Q: What does r2SCAN+rVV10 give for a short-circuited HfN(111)/HfO2(001)/HfN(111) capacitor with a polar Pca2_1 film and Hf-terminated electrodes (8 cation planes thick, rock-salt HfN strained to fit the film, abrupt single-domain model, polarization counted from cubic fluorite) (remark: not checked against measurements)?
A: The lowest eigenvalue of the in-plane strain tensor of the electrode matched to the film (tension positive) is -5.8 % and the principal strain ε_max of the electrode constrained to the film lattice (negative if compressive) is -5.5 %.